Computed values

## (110)-oriented γ-TaNO surface, 7.4-Å-thick slab
DFT-LDA results
ionization energy: 6.65 eV

## Ta6CN2 (P312, No. 149)
GGA-PBEsol results
remark: doubtful: it includes the strain energy of another functional's geometry
energy of mixing from Ta2N and Ta2C in the P-31m structure: -30.12 meV/atom

## hafnium cobalt nickel silicide HfCoNiSi2 (I-4m2, No. 119), neutral Si antisite on the Ni site, supercell of 25 atoms
r²SCAN results
density of states within about 0.4 eV of the Fermi level: 0.411 states/eV per atom
spin polarisation near the Fermi level: -15.47 %
net spin moment of the cell: 4.553 μB
largest spin moment on one atom: 0.874 μB

## thorium cerium oxide Th2CeO6 (Immm, No. 71), (001) facet, 5.8-Å-thick slab
r²SCAN results
electron affinity: 2.49 eV